Computed values

We ran transition-state theory on r2SCAN+rVV10 on the reaction Ru(tmm)(CO)3 → Ru(tmm)(CO)2* + CO* (Ru(tmm)(CO)3 = tricarbonyl(trimethylenemethane)ruthenium) at a full inhibitor layer of 1,2,4-triazole (bound by triazole → C2H2N3* + ½ H2; 5.6 per nm²), less one molecule per cell, on pristine (100) surface of TiN (lateral cell area 1.78 nm², under 10 Pa of gas) (remark: not checked against measurements; a higher saddle may lie on the way; an unconfirmed saddle; its electronic state is in doubt; with estimated vibrations) and found that its log10 of the net rate per site in s⁻¹, ignoring competing reactions (150 °C) is -14.4, its log10 of the net rate per site in s⁻¹, ignoring competing reactions (250 °C) is -12.1 and its log10 of the net rate per site in s⁻¹, ignoring competing reactions (350 °C) is -10.7.

We ran PBE0-D3(BJ)//ωB97X-D3(BJ) on the gas-phase dissociative ionization e⁻ + RuMe(CO) → Ru(CO) + CH3⁺ + 2 e⁻ (remark: not checked against measurements) and found that its thermochemical threshold energy at 0 K is 12.27 eV.

We ran harmonic transition-state theory on RPBE//rev-vdW-DF2 on the reaction Ni(CH2CHCH2)(Cp)* → Ni(CH2CCH2)(Cp)* + H* on Ni-terminated δ-Ni2Si(100) (axes b < a < c) (remark: the barrier may be too low, as DFT didn't follow the whole path; DFT didn't follow the whole path) and found that its log10 of the forward rate constant in s⁻¹ (200 °C) is -2.9, its log10 of the forward rate constant in s⁻¹ (300 °C) is -0.1, its log10 of the forward rate constant in s⁻¹ (400 °C) is 1.9, its log10 of the backward rate constant in s⁻¹ (300 °C, per site at unit coverages) is 2.4 and its log10 of the reaction probability per collision from the gas (300 °C) is -7.6.

We ran r2SCAN meta-GGA on interstitial hydrogen in amorphous indium gallium zinc oxide (In:Ga:Zn = 2:3:1) (hydroxyl on Ga and In (O–metal distances 1.86 and 2.11 Å in that order), charge +1, closest O to H outside the hydroxyl at 1.49 Å) (remark: a learned potential made the glass; this method's wavenumbers just missed their lab check) and found that its harmonic O-H stretch wavenumber is 2564 cm-1, its O-H bond length is 1.023 Å and its Bader charge of H is 0.63 e.